At the SOGGA11 level, Al3NiCo4 (Cmmm) shows an electronic DOS in a window of about ±0.4 eV centered on the Fermi energy of 0.851 states/eV per atom, a spin polarization ratio near the Fermi energy of -14.92 % and a largest local magnetic moment (spin contribution) of 0.357 μ_B.
At the HSE06 level, Nb_Ti in NiCo2TiSi5 (P3m1) (1 in 4) shows an electronic DOS in a window of about ±0.4 eV centered on the Fermi energy of 0.276 states/eV per atom.
At the PBEsol level, V_Co⁰ (next to 6 Co) in CuCo7Nb3Ti (Cm) (36-atom cell) shows an electronic DOS in a window of about ±0.4 eV centered on the Fermi energy of 1.332 states/eV per atom, a spin polarization ratio near the Fermi energy of -5.09 %, a total spin moment m_s of the cell of 3.796 μ_B and a largest local magnetic moment (spin contribution) of 0.699 μ_B.
At the HSE06 level, V_Zn⁰ (site 2 of 3) in Al3InZn4Sr2 (P-4m2) (30-atom cell) shows an electronic DOS in a window of about ±0.4 eV centered on the Fermi energy of 0.348 states/eV per atom.